Calculated properties

Formula & Space group & System & Functional & Outward relaxation perpendicular to the vicinal surface relative to the bulk-terminated position [Å] & Mean signed deviation of bond lengths from their bulk values [%] & Occupied d-band center relative to the Fermi level [eV] & Local magnetic moment [μB] \\
\hline
Co & P6$_{3}$/mmc, hexagonal & [$\bar{1}$2$\bar{1}$0]-oriented step edge on the (10$\bar{1}$0) face, vicinal surface: (30$\bar{3}$1), unreconstructed, step height: one layer, terrace width: 11.9 Å, terrace termination: short d$_{12}$, edge termination: 2nd lowest PBEsol energy, min. CN: 6 (Co), reported site: Co with CN 11, r$_{cut}$ = 2.92 Å & DFT (PBEsol) & -0.02 & -1.0 & -2.28 & 1.59 \\